DFT results

Crystal & Symmetry & Method & Result \\
\hline
Ca₂TiPd₃Sb₄ & P4̄m2, no. 115 & DFT-r2SCAN & Ca 3d partial density of states at the Fermi level per eV per Ca atom 0.13; Ti 3d partial density of states at the Fermi level per eV per Ti atom 1.32; Pd 4d partial density of states at the Fermi level per eV per Pd atom 0.11; Sb 5s partial density of states at the Fermi level per eV per Sb atom 0.027; Sb 5p partial density of states at the Fermi level per eV per Sb atom 0.15 \\
BaSrMgRh & R3m, no. 160 & r2SCAN+rVV10 & Ba 5d partial density of states at the Fermi level per eV per Ba atom 0.62; Sr 4d partial density of states at the Fermi level per eV per Sr atom 0.58; Rh 4d partial density of states at the Fermi level per eV per Rh atom 0.36 \\
Cu₂BSe₃ & Cmc2₁, no. 36 & DFT-r2SCAN & Cu 3d partial density of states at the Fermi level per eV per Cu atom 0.66; B 2p partial density of states at the Fermi level per eV per B atom 0.060; Se 4p partial density of states at the Fermi level per eV per Se atom 0.71 \\
NiIrZn & I4mm, no. 107 & DFT-r2SCAN & Ni 3d partial density of states at the Fermi level per eV per Ni atom 0.85; Ir 5d partial density of states at the Fermi level per eV per Ir atom 0.96; Zn 3d partial density of states at the Fermi level per eV per Zn atom 0.013 \\